We ran ωB97M-V/SMD//B3LYP-D4 with no outer waters on aqueous [Sr(NO3)(OH)(H2O)6] (distorted dodecahedral, singlet, ligand bound by 1 O; ligand, in any protonation state: nitrate) and found that its Wiberg bond index between Sr and the ligand O atom is 0.07, its min. Sr–O(aqua) Wiberg bond order (WBO) is 0.05 and its largest Wiberg index between strontium and any aqua ligand is 0.06.